Cs3Rb2AtO6 (C2/m, monoclinic) | r²SCAN | distance to the next valence band: 0.00 eV
AgSO3 (P21/c, monoclinic) | r²SCAN | distance to the next valence band: 0.00 eV
Na10Be4Si4O17 (P-43m, cubic) | r²SCAN | distance to the next valence band: 0.35 eV
Tl2SrMgCl6 (R-3, rhombohedral) | r2SCAN+rVV10 | distance to the next valence band: 0.00 eV
KAu(SO4)2 (P-1, triclinic) | r²SCAN | distance to the next valence band: 0.24 eV
CsYIn2Br6 (R3, rhombohedral) | r2SCAN+rVV10 | distance to the next valence band: 0.58 eV
Rb2KAs2Cl9 (P321, trigonal) | r2SCAN+rVV10 | distance to the next valence band: 1.27 eV
BiInSe2 (R3m, rhombohedral) | r2SCAN+rVV10 | distance to the next valence band: 1.62 eV
Sr3AlSb3 (Cmce, orthorhombic) | r2SCAN+rVV10 | distance to the next valence band: 0.00 eV
C28H22Cl4O4 (P-1, triclinic) | r2SCAN+rVV10 | distance to the next valence band: 0.39 eV
Li5GaO4 (Pmmn, orthorhombic) | r²SCAN | distance to the next valence band: 0.01 eV
LiAg3HfS4 (P-43m) | r²SCAN | distance to the next valence band: 0.00 eV
Na2MgZrSe4 (P2/m) | r²SCAN | distance to the next valence band: 0.00 eV
C4H10N8O8 (P21/c, monoclinic) | r2SCAN+rVV10 | distance to the next valence band: 0.02 eV
AlPSe4 (P222, orthorhombic) | r2SCAN+rVV10 | distance to the next valence band: 0.48 eV
PbSnTe2 (P4/mmm, tetragonal) | r2SCAN+rVV10 | distance to the next valence band: 0.68 eV
Rb2NaHfOF5 (I4mm) | r²SCAN | distance to the next valence band: 0.00 eV
Ba2P2Se6 (P21/c, monoclinic) | r2SCAN+rVV10 | distance to the next valence band: 0.00 eV
K2NaIrF6 (Fm-3m, cubic) | r²SCAN | distance to the next valence band: 0.00 eV
TlPbSeI (R3m) | r2SCAN+rVV10 | distance to the next valence band: 1.41 eV
K2Ga2Sb2O7 (P-3m1, trigonal) | r²SCAN | distance to the next valence band: 0.24 eV
triclinic RuP4 | r²SCAN | distance to the next valence band: 0.21 eV
La2H4Se (R-3m) | r²SCAN | distance to the next valence band: 0.79 eV
BaGe2S5 (Fd-3m, cubic) | r2SCAN+rVV10 | distance to the next valence band: 0.00 eV